clean Cu(100), surface Cu atom (bonded to 8 Cu, and to N and Si of the adsorbate; level with the adsorbate-free surface's top heavy atom) beside reacted trisilylamine (split into H8NSi3 (on Cu) and H (on Cu)), adsorbed at a surface density of 0.99 × 10¹⁴ per cm² by r2SCAN ΔSCF on r2SCAN+rVV10 geometries (remark: its lab check passed, but had no case like this; other products may be lower) → Cu 2p3/2 BE (vs. EF, one-point calibration to experiment) 932.76 eV, Cu 2p3/2 binding energy shift relative to the substrate peak -0.05 eV, initial-state contribution to the substrate-referenced copper 2p3/2 binding-energy shift -0.18 eV, ΔBE_final(Cu 2p3/2) vs. substrate peak 0.13 eV